Simulation summary

| Formula | System | Functional | Remark | Result |
|---|---|---|---|---|
| Rh(CH2CHCH2) adsorbed on Si-terminated MnP-type RhSi(011) (axes b < a < c) | - | optB88-vdW//rev-vdW-DF2 | the same calculation in rev-vdW-DF2 missed its lab check | formation energy (against Rh(s), CH4(g) and H2(g)) 2.06 eV |
| cyclo[C(CH2CH3)(O)CHCCHCHCH](ads) on Ru(0001) | - | r²SCAN+rVV10//rev-vdW-DF2 | the same calculation in rev-vdW-DF2 missed its lab check | formation energy (against CH4(g), H2O(g) and H2(g)) 7.36 eV |
| N_O in a-InGaZnO4 (cooling rate 270 K/ps) | parent site O, CN = 3: Ga 1.82 Å, In 2.14 Å, In 2.32 Å, Fermi level: CBM, references: ½N2, ½O2 | DFT-r2SCAN | a learned potential made the glass; not checked against measurements, and a related check on crystals missed; a single hole may be bound too weakly; one site in one model | formation energy (charge 0) 4.47 eV |
| Hf(HN(CH3)2)(N(CH3)2)2(NH) adsorbed on Hf/N-terminated HfN(100) | - | optB88-vdW//rev-vdW-DF2 | the same calculation in rev-vdW-DF2 missed its lab check; the program warned about an electronic state | formation energy (against Hf(s), CH4(g), NH3(g) and H2(g)) -0.34 eV |